| Compound | System | Functional | Remark | ¹⁷O QCC (C_Q) [MHz] |
|---|---|---|---|---|
| low-density amorphous InGaZnO4 (5.53 g/cm³) | O atom (bonded to 4 In; 3.28 Å from the defect) at an O vacancy holding one H (charge +1; as H on metal; the missing O was bonded to 2 In, 1 Ga and 1 Zn; nearest metals Ga at 1.7 Å, Zn at 2.0 Å, In at 2.6 Å, In at 2.9 Å and Ga at 3.2 Å) | HSE06 on r2SCAN geometries | such values missed their lab check; a learned potential made the glass | 2.85 |